interstitial H in amorphous InGaZnO4 (cooled at 270 K/ps) (mean over samples) was studied in DD-PBE0 (remark: a learned potential made the glass; the activation energy is too high, to judge by measurements), where its long-range migration barrier from the deepest site (charge +1) equals 1.40 eV.